Computed values

MgO (Fm-3m, cubic), chromium on the magnesium site, charge 0, spin 2, about D4h symmetry, nucleus: Mg with 6 O at 2.05 to 2.11 Å, 4.23 Å from the atom with the most spin, mean of 4 alike | HSE06 (remark: the isotropic part lacks core polarization) | ²⁵Mg isotropic hyperfine coupling constant -0.48 MHz | ²⁵Mg axial hyperfine parameter b (A∥ = a + 2b) -0.08 MHz